Simulation summary

Q: What does r²SCAN on HSE06 geometries give for the complex formed by a Hf-for-Si substitution and an Al-for-Si substitution (Hf(Si)–Al(Si)) in alpha-quartz silicon(IV) oxide in P3221 (charge 0, spin 1/2, about C1 symmetry, nucleus: O with 2 Si at 1.61 to 1.62 Å, 4.75 Å from the atom with the most spin) (remark: HSE06, which gave the structure, may spread the hole too far)?
A: The nuclear quadrupole coupling constant of ¹⁷O is -4.72 MHz and the spin density integrated over the atom's Voronoi cell is 0.038 electrons.

Q: What does r²SCAN+rVV10 give for halite-structured ZnO with a cation-site Na occupancy of 8.33% and compensating oxygen vacancies making up 4.17% of the O sublattice (stress-free, one quasi-random Zn44Na4O46 cell)?
A: The Q_Bader(Zn), mean is 1.31 e, the Q_Bader(Na), mean is 0.85 e and the Q_Bader(O), mean is -1.33 e.

Task: estimate the r²SCAN ΔSCF on r²SCAN+rVV10 geometries result for an N atom (in CH3N; bonded to C, and to 3 Rh of the surface) of the adsorbed product of the step NMe2* → NMe* + CH3* (earlier: NMe2 is adsorbed alone) on bare Rh(111) (coverage 1.01 per nm²) (remark: its lab check passed, but had no case like this; the product may have lower forms).
Answer: binding energy of the N 1s photoemission line (zero at the Fermi level, calibrated using one measured line) 397.99 eV

Task: estimate the r2SCAN result for a Ga atom (neighbours O at 1.83, 1.83, 1.85 and 1.89 Å; nearest metal Ga at 2.85 Å; 3.35 Å from the defect) at interstitial H (charge +1; as a hydroxyl; nearest metals Zn at 2.4 Å, Ga at 2.5 Å, Ga at 2.8 Å, Ga at 2.8 Å and Ga at 2.9 Å) in a-GaZnO (Ga:Zn = 2:1) (remark: such values missed their lab check; a learned potential made the glass; includes a lasting rearrangement of the glass).
Answer: ⁷¹Ga NMR quadrupolar coupling parameter C_Q 16.4 MHz and EFG asymmetry parameter η 0.83